Computed values

Crystal	Symmetry	System	Method	Calculated band gap [eV]
Tl2BeSiTe4(100) slab	I-42m	film 4.2 angstroms in thickness	DFT (PBEsol)	0.61